When the reaction ZrBr2* + 2 F* → Zr vacancy + ZrF2Br2(g) at a top Zr atom (originally bonded to 6 F) on amorphous ZrF4 (1.39 nm² cell) is calculated with RPBE//r2SCAN+rVV10 (remark: not checked against measurements; one site of one small amorphous model), the E_des(etch product) is 0.71 eV.

We ran r2SCAN+rVV10 on the reaction Hf(NMe2)2* + 2 F* → Hf vacancy + HfF2(NMe2)2(g) at a top Hf atom (originally bonded to 6 F) on HfF₄(-111) surface (1.78 nm² cell) (remark: not checked against measurements; a state may be metastable) and found that its E_des(etch product) is 3.54 eV.

When the reaction Cu(SCH3)* → Cu vacancy + Cu(SCH3)(g) at a top Cu atom (originally bonded to 3 Cl) on CuCl(110) surface (1.60 nm² cell) is calculated with HSE06-D3(BJ)//r2SCAN+rVV10 (remark: not checked against measurements; the whole slab distorted, so it may not be the real surface), the E_des(etch product) is 3.75 eV.

When the reaction Zr(SCH3)2* + 2 F* → Zr vacancy + ZrF2(SCH3)2(g) at a top Zr atom (originally bonded to 6 F; already out on the surface, 6.4 Å from its lattice site) on fluorine-terminated m-ZrO₂(-111) with a F surface density of 18.0 nm⁻² (in a rebuilt form of the surface, 1.33 nm² cell) is calculated with RPBE//r2SCAN+rVV10 (remark: not checked against measurements; a state may be metastable; includes a rearrangement of the surface; the surface has many rebuilt forms, and lower ones may exist; the surface is metastable, as it has a lower form), the E_des(etch product) is 0.58 eV.